Computed values

| Compound | Space group | System | Functional | Remark | Energy difference ΔE with respect to the P3m1 phase [meV per atom] |
|---|---|---|---|---|---|
| 15R-ZnS | - | - | PBE+D3(BJ) | doubtful: it includes the strain energy of another functional's geometry | 0.40 |
| SiC | P-6m2 | - | PET-OMAD-S (machine-learned potential) | - | 1091 |
| AgSn | P6_3/mmc | - | PET-OMAD-S (machine-learned potential) | - | -62.04 |
| CuAu-ordered InGaSb2 | P-4m2 | - | PBEsol | - | -6.51 |
| Mg3ZnO4 | Pm-3m | - | PBEsol | doubtful: it includes the strain energy of another functional's geometry | -78.02 |
| SiSn | P63/mmc | - | SCAN | doubtful: it includes the strain energy of another functional's geometry | 320.9 |
| In2PAs | P-4m2 | - | PBEsol | - | -6.28 |
| CuPt-ordered InGaAs2 | R3m | - | PBEsol | - | -9.83 |
| Zn2SSe | P-4m2 | - | PET-MAD-S 1.6 (machine-learned potential) | - | -4.12 |
| TaC | P6_3mc | started as P63mc (form 1) | RPBE | doubtful: it includes the strain energy of another functional's geometry | -4.17 |
| 6H-GeC | P63mc | started as P63mc (form 1) | LDA (VWN) | doubtful: it includes the strain energy of another functional's geometry | -0.87 |
| wurtzite SiGe | - | - | PET-OMat-S (machine-learned potential) | - | 7.77 |
| InScN2 | I-42d | - | PBE | doubtful: it includes the strain energy of another functional's geometry | 23.73 |
| InGaTe2 | P4/ncc | - | PET-MAD-S 1.6 (machine-learned potential) | doubtful: it includes the strain energy of another functional's geometry | 86.35 |
| InAlN2 | Pna2_1 | - | LDA | doubtful: it includes the strain energy of another functional's geometry | -112.7 |
| CuIn | R-3m | - | PBE | doubtful: it includes the strain energy of another functional's geometry | -27.10 |